First-principles data

(110) wurtzite-derived Mg₂PN₃ surface, terminated by N over MgPN, from the bulk band edges; r2SCAN meta-GGA; electron affinity: 1.19 eV
(110) C₂₄H₂₀BNa surface in I4̄2m, terminated by H over C, from the bulk band edges; HSE06 hybrid DFT; electron affinity: 1.17 eV
(010) X1-La₂SiO₅ surface, terminated by O over La, from the bulk band edges; r2SCAN meta-GGA; electron affinity: 1.06 eV
(001) SbAsO₄ surface in P2₁/m, terminated by Sb over 2 O, from the bulk band edges; HSE06 hybrid DFT; electron affinity: 2.26 eV
(010) Y₂(CO₃)₂(C₂O₄)·2H₂O surface in Cmcm, terminated by a half layer of O over C, from the bulk band edges; HSE06 hybrid DFT; electron affinity: 3.85 eV
Ca2TaVO6 in P21/c, (010) surface, ending in 2 O over Ca, from the bulk band edges; HSE06 hybrid DFT; electron affinity: 2.99 eV
(101) CsNaMoO₄·2H₂O surface in P2₁2₁2₁, terminated by O over Cs, from the bulk band edges; r2SCAN meta-GGA; electron affinity: 1.32 eV
(110) PF₅ surface in I4/m, terminated by F over F and PF, from the bulk band edges; r2SCAN+rVV10; electron affinity: 3.18 eV
HfZrO4 in P-1, (001) surface, ending in O over O and Zr, from the bulk band edges; r2SCAN meta-GGA; electron affinity: 3.23 eV
(100) VIrGe surface in F4̄3m, terminated by a half layer of Ir over VGe, from the bulk band edges; HSE06 hybrid DFT; electron affinity: 3.64 eV
(001) Pb₂UTeO₈ surface in P2₁/c, terminated by O over Pb, from the bulk band edges; r2SCAN meta-GGA; electron affinity: 4.06 eV
(0001) LaZnAsO surface in R3̄m, terminated by Zn over As, from the bulk band edges; HSE06 hybrid DFT; electron affinity: 3.04 eV
(100) Zn₃BeS₄ surface in P4̄3m, terminated by a half layer of Zn over 2 S, from the bulk band edges; r2SCAN meta-GGA; electron affinity: 2.43 eV
Zn2SiO4 in R-3, (11-20) surface, ending in half a plane of O over 2 O and Zn2Si, from the bulk band edges; HSE06 hybrid DFT; electron affinity: 4.00 eV
(210) ordered In₀.₇₅Al₀.₂₅As surface in P4̄3m, terminated by a half layer of In over As, from the bulk band edges; HSE06 hybrid DFT; electron affinity: 4.33 eV
C16H12CdN10S2 in P-1, (010) surface, ending in H over H and C, from the bulk band edges; r2SCAN+rVV10; electron affinity: 2.17 eV
(110) Ba₃ZnON₂ surface in P4/mmm, terminated by Ba₃ZnON₂ over Ba₃ZnON₂, from the bulk band edges; r2SCAN meta-GGA; electron affinity: 2.00 eV
(001) G-La₂Si₂O₇ surface, terminated by 2 O over La and SiO, from the bulk band edges; r2SCAN meta-GGA; electron affinity: 1.53 eV
(010) LuPS₄ surface in P2₁/c, terminated by a half layer of S over a half layer of S, Lu, PS, 2 S, PS, Lu, 2 S, 2 S and Lu, from the bulk band edges; HSE06 hybrid DFT; electron affinity: 4.11 eV
NaCdSb in Pnma, (100) surface, ending in Na over Cd, from the bulk band edges; HSE06 hybrid DFT; electron affinity: 2.58 eV
(001) Eu₂GeB₂O₈ surface in Pbcn, terminated by B over a half layer of Ge, 2 O and O, from the bulk band edges; HSE06 hybrid DFT; electron affinity: 5.78 eV
(112) orthorhombic CrVO₄ surface, terminated by a half layer of O over a half layer of O and O, from the bulk band edges; r2SCAN+U; electron affinity: 5.53 eV
(001) La₂ZnIrO₆ surface in P2₁/c, terminated by La₂O₂ over 2 O, from the bulk band edges; r2SCAN meta-GGA; electron affinity: 2.51 eV
(011̄1) Al₄Cr₂O₉ surface in P3̄c1, terminated by a half layer of O over Al, a half layer of O and O, from the bulk band edges; HSE06 hybrid DFT; electron affinity: 1.82 eV
(100) wurtz-stannite AgCd₂GaS₄ surface, terminated by AgGaS₂ over S, from the bulk band edges; r2SCAN meta-GGA; electron affinity: 4.60 eV
(100) BaAg₂O₂ surface in I4₁/amd, terminated by a half layer of Ag over BaAgO₂, from the bulk band edges; r2SCAN meta-GGA; electron affinity: 2.00 eV
(001) ordered MgSe₀.₈S₀.₂ surface in Immm, terminated by a half layer of MgSe over Se, from the bulk band edges; r2SCAN meta-GGA; electron affinity: 2.84 eV
(010) H₅As₃O₁₀ surface in P1̄, terminated by H over O and H, from the bulk band edges; HSE06 hybrid DFT; electron affinity: 3.02 eV
Ca3SnS4 in P4/mmm, (001) surface, ending in SnS over CaS, from the bulk band edges; HSE06 hybrid DFT; electron affinity: 3.60 eV
Ba3P2O in Pbam, (110) surface, ending in Ba over Ba and P, from the bulk band edges; HSE06 hybrid DFT; electron affinity: 0.89 eV
(102) chalcopyrite Ga₀.₅Al₀.₅N surface, terminated by GaAlN₂ over GaAlN₂, from the bulk band edges; HSE06 hybrid DFT; electron affinity: 2.50 eV
(110) YAgZrS₄ surface in Imma, terminated by a half layer of Ag over S, from the bulk band edges; r2SCAN meta-GGA; electron affinity: 4.60 eV